crystal & symmetry & system & method & remark & result \\
\hline
wurtzite ZnS & P63mc & +2% biaxial strain in the (0001) plane & SevenNet-0 (machine-learned potential) & - & energy relative to the unstrained cell 6.716 meV/atom; mean in-plane stress, positive in tension 2.583 GPa \\
WMo2N3 & P63/mmc & -1.6% biaxial strain in the (0001) plane & PET-OMat-S (machine-learned potential) & - & energy relative to the unstrained cell 11.04 meV/atom; mean in-plane stress, positive in tension -11.32 GPa \\
ordered Ge0.8Si0.2 & C2/m & +0.8% biaxial strain in the (100) plane & PET-OMat-S (machine-learned potential) & - & energy relative to the unstrained cell 1.256 meV/atom; mean in-plane stress, positive in tension 1.089 GPa \\
ordered Ge2.5Si0.5N4 & R-3m & +2% biaxial strain in the (0001) plane & r²SCAN+rVV10 & doubtful: it includes the strain energy of another functional's geometry & energy relative to the unstrained cell 13.09 meV/atom \\